Simulation summary

Task: estimate the DFT-HSE06 result for interstitial-type F defect near the boundary of non-crystalline Al2O3 on non-crystalline InGaZn4O7 (0.3 Å past interface 1 into the amorphous Al2O3, for q = +3 bound to 2 Al, for q = -1 bound to 1 Al + 1 Zn) (remark: one site in one model; a metastable level; the glass itself may hold the carrier; includes a wider rearrangement of the stack; involves a charge at which the stack's own anions bond to each other; the defect moves or rebonds away from this site; not converged with the cell's size; its depth differs with its charge; this method missed its lab check).
Answer: +3/0 trap level above the valence band edge of amorphous InGaZn4O7 0.96 eV, EC − Et (+3/0, a-InGaZn4O7) 1.51 eV, +3/0 trap level above the valence band edge of amorphous Al2O3 0.83 eV and EC − Et (+3/0, a-Al2O3) 4.61 eV

Q: What does HISS give for interstitial-type O defect near the boundary of non-crystalline HfO2 on non-crystalline InGaZn4O7 (distance 0.1 Å into a-InGaZn4O7 from interface 2, bonding: 2 O (q = +2), 1 Ga + 1 Hf + 1 Zn (q = -2)) (remark: one site in one model; not converged with the cell's size; the same calculation in HSE06 missed its lab check)?
A: The 0/-2 trap level above the valence band edge of amorphous InGaZn4O7 is 2.28 eV.